First-principles data

Within PBEsol, body-centered cubic vanadium (+1.5% uniaxial strain parallel to [111]) is found to have an electron-phonon resistivity at 300 K of 25 μΩ·cm. Measurements on unstrained V (bcc, Im-3m) find a resistivity of 20 μΩ cm (298 K).
Within LDA, Hg<sub>7</sub>SeTe<sub>6</sub> (R3m, no. 160) is found to have a calculated electronic band gap of 0.0 eV.
YSc<sub>3</sub>O<sub>8</sub> (Cm, no. 8) (+0.8% (010) biaxial strain) was studied in r2SCAN, where its lowest optical phonon frequency at Γ (imaginary shown as negative) equals 149.0 cm⁻¹, its relative permittivity ε<sub>r</sub> (electronic contribution, averaged over directions) equals 4.330 and its static refractive index n(0) averaged over directions equals 2.081.
zincblende cadmium sulfide (F-43m, no. 216) was studied in HSE06, where its calculated electronic band gap equals 2.1 eV. Measurements on it find a band gap of 2.42 eV (sphalerite, 298 K).
Rb2PbSe2O8 (R-3m) was studied in MACE-MPA-0 (machine-learned potential), where its C<sub>44</sub> equals 14.05 GPa, its ν<sub>H</sub> equals 0.295, its polycrystalline longitudinal sound velocity equals 3.113 km/s, its v<sub>t</sub> (polycrystal) equals 1.679 km/s and its Debye temperature Θ<sub>D</sub> from the average sound velocity equals 214.6 K.
InSnF5 (Immm) was studied in PBEsol, where its heat of formation equals -2.2 eV per atom.
La2S3 (P-3m1) was studied in r2SCAN, where its volumetric mass density equals 4.613 g/cc, its mean NN distance equals 2.882 angstrom, its unit-cell parameter a equals 4.652 angstrom, its lattice parameter c equals 7.183 angstrom and its avg. NN distance at the La site (7 neighbors) equals 2.988 angstrom. In experiments on La2S3 (D7_3, I-43d), the density is 4.86 g/cm³.
Within r2SCAN, BaSrSe2O6 (R-3) is found to have a unit-cell parameter a of 5.862 angstrom, a lattice parameter c of 18.12 angstrom, a volumetric mass density of 4.424 g/cc, a mean NN distance of 1.895 angstrom, a shortest bond length from Ba to its first coordination sphere of 2.799 angstrom and a longest Ba bond length in the first coordination shell of 2.799 angstrom.
Within optB88-vdW, HfPtSSe<sub>3</sub> (Pm, no. 6) is found to have a heat of formation of -0.9 eV per atom.
Ti6Al2N (Fm-3m) was studied in WC, where its density of states within about 0.2 eV of the Fermi energy equals 1.357 states/eV per atom.
RbCaSbI<sub>6</sub> (P312, no. 149) was studied in PBEsol (remark: without LO-TO splitting), where its highest optical phonon frequency at Γ equals 189 cm⁻¹.
Within HSE06, RePt<sub>8</sub> (I4/mmm, no. 139) is found to have a density of states within about 0.2 eV of the Fermi energy of 0.799 states/eV per atom.
Within PET-OMat-S (machine-learned potential), Ag<sub>2</sub>Rh<sub>5</sub> (I4/mmm, no. 139) (+2% uniaxial strain parallel to [001]) is found to have an average volume per atom of 15 Å³ per atom.
Within r2SCAN+D3(BJ), MgPb<sub>2</sub>I<sub>6</sub> (C2/m, no. 12) is found to have an average volume per atom of 41 Å³ per atom.
Within r2SCAN+D3(BJ)+SOC, ZrIrBi (F-43m, no. 216) is found to have a conduction-band effective mass of 0.10 mₑ.
Ga<sub>3</sub>Sb<sub>2</sub>N (Cmc2<sub>1</sub>, no. 36) was studied in PBEsol, where its average volume per atom equals 21 Å³ per atom.
Within AK13, gallium tantalate (Cmmm, no. 65) is found to have a harmonic mean of the directional hole effective masses of 2.073 mₑ.
MgHg<sub>3</sub>S<sub>2</sub>Te<sub>2</sub> (Pm, no. 6) (-0.8% (001) biaxial strain) was studied in PBEsol, where its elastic strain energy equals 0.705 meV/atom and its half-trace of the in-plane stress tensor (compression negative) equals -0.485 GPa.
CdGe<sub>2</sub>Sn<sub>3</sub>Se<sub>6</sub> (C2/m, no. 12) was studied in r2SCAN, where its density of states within about 0.4 eV of the Fermi energy equals 0.126 states/eV per atom and its frequency of the highest optical mode at Γ in the computed cell equals 159.4 cm⁻¹.
TiNbIr<sub>6</sub> (P4/mmm, no. 123) was studied in PET-MAD-S 1.6 (machine-learned potential), where its heat of formation equals -0.7 eV per atom.
Cu<sub>3</sub>As<sub>2</sub>O<sub>8</sub> (P-1, no. 2) was studied in PBEsol (remark: not the ground state), where its heat of formation equals -0.9 eV per atom. Experimentally, Cu3As2O8 (P21/c) has a formation enthalpy of -1522.6 kJ/mol (298 K).
Within r2SCAN+SOC, Ca<sub>2</sub>AuMg (P4/mmm, no. 123) (at the lattice parameters of Ca<sub>2</sub>AuAg) is found to have a density of states within about 0.2 eV of the Fermi energy of 0.633 states/eV per atom and a mean magnitude of the group velocity on the Fermi surface of 5.028 10⁵ m/s.
Within HSE06+D3(BJ), AlSiS (R-3m, no. 166) (-0.75% (0001) biaxial strain) is found to have a calculated smallest valence-to-conduction band gap at the same k-point of 2.272 eV.
Within r2SCAN+D3(BJ), Sb<sub>2</sub>Se<sub>2</sub>Te (R-3m, no. 166) (at 6 gigapascals) (remark: without LO-TO splitting) is found to have a highest optical phonon frequency at Γ of 213 cm⁻¹.
Within HSE06, InHfSb (P4/nmm) is found to have a lowest optical phonon frequency at Γ (imaginary shown as negative) of 53.40 cm⁻¹.
Ti<sub>4</sub>N<sub>3</sub> (I4/mmm, no. 139) was studied in PET-MAD-S 1.6 (machine-learned potential) (remark: without LO-TO splitting), where its highest optical phonon frequency at Γ equals 629 cm⁻¹.
Within MS2, Rb<sub>2</sub>In<sub>2</sub>As<sub>2</sub>O (C2/m, no. 12) (remark: doubtful: it includes the strain energy of another functional's geometry) is found to have a heat of formation of -0.8 eV per atom.
Hf<sub>4</sub>PtCu (P4/mmm, no. 123) was studied in HSE06, where its C<sub>33</sub> equals 173.0 GPa, its C<sub>44</sub> equals 60.42 GPa, its ν<sub>H</sub> equals 0.311, its polycrystalline longitudinal sound velocity equals 3.901 km/s, its v<sub>t</sub> (polycrystal) equals 2.043 km/s and its Debye temperature Θ<sub>D</sub> from the average sound velocity equals 253.8 K.
In<sub>3</sub>AlAs<sub>2</sub>P<sub>2</sub> (Cmm2, no. 35) was studied in r2SCAN, where its frequency of the highest optical mode at Γ in the computed cell equals 385.0 cm⁻¹.
Sn<sub>2</sub>Ge<sub>3</sub>Si<sub>3</sub> (Amm2, no. 38) was studied in PBEsol, where its G<sub>VRH</sub> equals 42.16 GPa, its Hill-averaged Young's modulus equals 104.4 GPa, its ν<sub>H</sub> equals 0.238, its Vickers hardness (empirical model) equals 6.366 GPa, its polycrystalline longitudinal sound velocity equals 5.169 km/s and its v<sub>t</sub> (polycrystal) equals 3.031 km/s.
BaAgO<sub>2</sub> (Cmmm, no. 65) was studied in r2SCAN+rVV10, where its average volume per atom equals 16 Å³ per atom.
BaY<sub>3</sub>Al<sub>8</sub> (P3m1, no. 156) was studied in PBEsol, where its average volume per atom equals 21 Å³ per atom.